Simulation summary

PBEsol on HSE06 geometries run on monoclinic ZrO2 (space group P21/c), Cl on O's site next to Y on Zr's site, charge -1, spin 1/2, on the O site with 3 Zr at a mean 2.09 Å, about C1 symmetry, nucleus: Zr with 7 O at 2.06 to 2.29 Å, 5.56 Å from the atom with the most spin (remark: hardly checked against measurements for such a metal; the orbital term is left out, and may be large; the isotropic part lacks core polarization) finished: ⁹¹Zr anisotropic hyperfine coupling constant b (A∥ = a + 2b) = 0.47 MHz
PBEsol on HSE06 geometries run on HfZrO₄ (space group Pc), W–vacancy complex (W_Hf–Va_Hf), polar orthorhombic phase, Hf and Zr in alternate (001) planes, charge -1, spin 1/2, about C1 symmetry, nucleus: Zr with 7 O at 2.03 to 2.30 Å, 4.17 Å from the atom with the most spin (remark: this charge is never the stable one; the isotropic part lacks core polarization) finished: ⁹¹Zr anisotropic hyperfine coupling constant b (A∥ = a + 2b) = -4.08 MHz